DFT results

aluminum nitride AlN (space group F-43m), under uniaxial tension along [110], all other stress components relaxed / r²SCAN (remark: on a k-mesh that may miss the band edges) / calculated E$_{gap}$ (tensile strain = 0%): 3.93 eV / calculated E$_{gap}$ (tensile strain = 1%): 3.86 eV / calculated E$_{gap}$ (tensile strain = 2.5%): 3.75 eV / calculated E$_{gap}$ (tensile strain = 5%): 3.56 eV / calculated E$_{gap}$ (tensile strain = 7.5%): 3.39 eV / calculated E$_{gap}$ (tensile strain = 10%): 3.24 eV
gallium nitride GaN (space group P6$_3$mc), (10-10) cleavage through a layer of interstitial H, B4 structure, planar density of hydrogen atoms 6.04/nm², equivalent to 1 in each primitive cell of the plane, zero net cell charge, atomic layers 1.84 Å apart at the cleavage plane, each half ending in Ga and N / r²SCAN (remark: on a k-mesh that may miss the band edges) / calculated bandgap after rigid cleavage with the two halves far apart: 0.00 eV